Computed values

A substitutional Sn impurity at the Cd site in cubic CdTe was studied in r²SCAN+rVV10, where its Bader charge of the Sn atom in charge state +2 equals 0.86 e, its Bader charge of the Sn atom in charge state +1 equals 0.76 e and its Bader charge of the Sn atom in charge state 0 equals 0.70 e.